DFT results

compound; symmetry; case; method; remark; substitution energy [eV]
cubic GaLa3O; Pm-3m, No. 221; B dopant on an O site (B_O), 1 of 8 replaced; PBEsol; doubtful; 7.28